According to r²SCAN, an H atom (of a hydroxyl; nearest O at 0.969 and 2.12 Å; its O has Zn at 2.05 Å (which has 5 O), In at 2.20 Å (6 O)) at interstitial H (charge +1; as a hydroxyl; nearest metals Zn at 2.4 Å, In at 2.6 Å, In at 2.8 Å, In at 2.8 Å and In at 3.4 Å) in amorphous In-Zn oxide (In:Zn = 2:1) (remark: such values missed their lab check, which had only other elements; a learned potential made the glass; includes a lasting rearrangement of the glass) has a C_Q (e²qQ/h) of ²H of 0.293 MHz and an asymmetry η_Q of the quadrupole coupling tensor of 0.02.
At the LAK on r2SCAN geometries level, an H atom (neighbours Ga at 1.56 Å (which has 3 O); nearest O at 2.36 and 2.68 Å) at an O vacancy with one H 3.9 Å away (charge +1; as H on metal; the missing O was bonded to 3 Ga; the metals nearest to the vacant site are Ga at 1.8 Å, Ga at 2.1 Å, Ga at 2.4 Å, Ga at 2.9 Å and Ga at 3.2 Å) in amorphous Ga-Zn oxide (Ga:Zn = 5:1) (remark: such values missed their lab check, which had only other elements; a learned potential made the glass) shows a C_Q (e²qQ/h) of ²H of 0.076 MHz and an asymmetry η_Q of the quadrupole coupling tensor of 0.07.
According to LAK on r2SCAN geometries, an H atom (of a hydroxyl; nearest O at 0.996 and 1.65 Å; its O has Ga at 1.85 Å (which has 4 O), Zn at 1.97 Å (4 O)) at interstitial H (charge -1; as a hydroxyl; nearest metals Ga at 2.3 Å, Zn at 2.5 Å, Ga at 2.5 Å, Ga at 2.8 Å and Zn at 3.0 Å) in amorphous In-Ga-Zn oxide (In:Ga:Zn = 1:1:2) (remark: such values missed their lab check, which had only other elements; a learned potential made the glass; metals trap two of the electrons, and in HSE06 such forms are almost never as stable as charge +1; includes a lasting rearrangement of the glass) has a C_Q (e²qQ/h) of ²H of 0.197 MHz and an asymmetry η_Q of the quadrupole coupling tensor of 0.12.
At the r²SCAN level, an H atom (neighbours Zn at 1.72 Å (which has 3 O), Zn at 1.83 Å (3 O), Ga at 2.08 Å (4 O); nearest O at 2.46 and 2.65 Å) at an O vacancy holding one H (charge +1; as H on metal; the missing O was bonded to 1 Ga and 3 Zn; nearest metals Zn at 1.9 Å, Zn at 1.9 Å, Ga at 2.0 Å, Zn at 2.4 Å and Zn at 3.7 Å) in amorphous Ga-Zn mixed oxide with a molar Ga-to-Zn ratio of 1:1 (remark: such values missed their lab check, which had only other elements; a learned potential made the glass) shows a C_Q (e²qQ/h) of ²H of 0.051 MHz and an asymmetry η_Q of the quadrupole coupling tensor of 0.43.
According to HSE06 on r2SCAN geometries, an H atom (of a hydroxyl; nearest O at 0.973 and 2.11 Å; its O has Zn at 1.98 Å (which has 4 O), In at 2.10 Å (5 O)) at interstitial H (charge +1; as a hydroxyl; nearest metals Zn at 2.4 Å, In at 2.6 Å, In at 2.7 Å, In at 2.8 Å and In at 3.4 Å) in amorphous indium gallium zinc oxide with an atomic ratio of In:Ga:Zn = 3:1:1 (remark: such values missed their lab check, which had only other elements; a learned potential made the glass) has a C_Q (e²qQ/h) of ²H of 0.275 MHz and an asymmetry η_Q of the quadrupole coupling tensor of 0.09.
At the HSE06 on r2SCAN geometries level, an H atom (of a hydroxyl; nearest O at 0.970 and 2.18 Å; its O has Ga at 1.96 Å (which has 4 O), Ga at 2.23 Å (5 O), In at 2.38 Å (6 O)) at an O vacancy holding two H (charge +2; as one H on metal and a hydroxyl; the missing O was bonded to 3 Ga; nearest metals Ga at 1.8 Å, Ga at 2.3 Å, Ga at 2.7 Å, Ga at 3.0 Å and Ga at 3.0 Å) in amorphous In-Ga mixed oxide with a molar In-to-Ga ratio of 1:2 (remark: such values missed their lab check, which had only other elements; a learned potential made the glass) shows a C_Q (e²qQ/h) of ²H of 0.285 MHz and an asymmetry η_Q of the quadrupole coupling tensor of 0.05.
According to HSE06 on r2SCAN geometries, an H atom (neighbours Zn at 1.65 Å (which has 3 O), In at 1.90 Å (5 O); nearest O at 2.66 and 2.86 Å) at an O vacancy holding two H (charge 0; as two H on metals; the missing O was bonded to 2 In and 1 Zn; nearest metals Zn at 2.0 Å, In at 2.2 Å, In at 2.5 Å, Zn at 2.7 Å and In at 3.5 Å) in amorphous In-Zn mixed oxide with a molar In-to-Zn ratio of 5:1 (remark: such values missed their lab check, which had only other elements; a learned potential made the glass; includes a lasting rearrangement of the glass) has a C_Q (e²qQ/h) of ²H of 0.059 MHz and an asymmetry η_Q of the quadrupole coupling tensor of 0.51.
At the HSE06 on r2SCAN geometries level, an H atom (neighbours Zn at 1.64 Å (which has 3 O), Ga at 1.69 Å (4 O); nearest O at 2.31 and 2.52 Å) at an O vacancy holding one H (charge +1; as H on metal; the missing O was bonded to 2 Ga and 1 Zn; nearest metals Ga at 1.6 Å, Zn at 1.9 Å, Ga at 2.1 Å, Zn at 3.4 Å and Zn at 3.7 Å) in amorphous Ga-Zn mixed oxide with a molar Ga-to-Zn ratio of 2:1 (remark: such values missed their lab check, which had only other elements; a learned potential made the glass) shows a C_Q (e²qQ/h) of ²H of 0.068 MHz and an asymmetry η_Q of the quadrupole coupling tensor of 0.55.
At the HSE06 on r2SCAN geometries level, an H atom (of a hydroxyl; nearest O at 1.022 and 1.50 Å; its O has Ga at 2.00 Å (which has 5 O), In at 2.14 Å (6 O)) at interstitial H (charge -1; as a hydroxyl; nearest metals In at 2.3 Å, Ga at 2.5 Å, Ga at 2.6 Å, Ga at 2.7 Å and Zn at 3.0 Å) in amorphous indium gallium zinc oxide with an atomic ratio of In:Ga:Zn = 2:3:1 (remark: such values missed their lab check, which had only other elements; a learned potential made the glass; metals trap two of the electrons, and in HSE06 such forms are almost never as stable as charge +1; includes a lasting rearrangement of the glass) shows a C_Q (e²qQ/h) of ²H of 0.144 MHz and an asymmetry η_Q of the quadrupole coupling tensor of 0.12.
According to r²SCAN, an H atom (neighbours In at 1.83 Å (which has 4 O), In at 2.03 Å (5 O); nearest O at 2.48 and 2.51 Å) at interstitial H (charge -1; as H on metal; nearest metals In at 1.8 Å, In at 2.0 Å, Zn at 2.4 Å, Zn at 2.7 Å and In at 3.2 Å) in amorphous indium gallium zinc oxide with an atomic ratio of In:Ga:Zn = 2:1:2 (remark: such values missed their lab check, which had only other elements; a learned potential made the glass; usually not the lowest form at this charge) has a C_Q (e²qQ/h) of ²H of 0.041 MHz and an asymmetry η_Q of the quadrupole coupling tensor of 0.72.
At the r²SCAN level, an H atom (neighbours Zn at 1.65 Å (which has 3 O), Zn at 1.66 Å (3 O); nearest O at 2.86 and 2.92 Å) at an O vacancy holding one H (charge +1; as H on metal; the missing O was bonded to 1 Ga and 3 Zn; nearest metals Zn at 1.8 Å, Zn at 1.9 Å, Zn at 2.8 Å, Ga at 3.0 Å and Zn at 3.2 Å) in amorphous Ga-Zn mixed oxide with a molar Ga-to-Zn ratio of 1:2 (remark: such values missed their lab check, which had only other elements; a learned potential made the glass; includes a lasting rearrangement of the glass; the sign means little, as η is near 1) shows a C_Q (e²qQ/h) of ²H of -0.047 MHz and an asymmetry η_Q of the quadrupole coupling tensor of 0.92.
According to r²SCAN, an H atom (neighbours Zn at 1.64 Å (which has 3 O), Zn at 1.73 Å (4 O); nearest O at 2.61 and 2.74 Å) at an O vacancy holding one H (charge -1; as H on metal; the missing O was bonded to 2 In and 2 Zn; nearest metals In at 1.6 Å, In at 2.0 Å, Zn at 2.1 Å, Zn at 3.2 Å and Zn at 3.5 Å) in amorphous indium gallium zinc oxide with an atomic ratio of In:Ga:Zn = 5:1:3 (remark: such values missed their lab check, which had only other elements; a learned potential made the glass; metals trap two of the electrons, and in HSE06 such forms are almost never as stable as charge +1) has a C_Q (e²qQ/h) of ²H of 0.065 MHz and an asymmetry η_Q of the quadrupole coupling tensor of 0.37.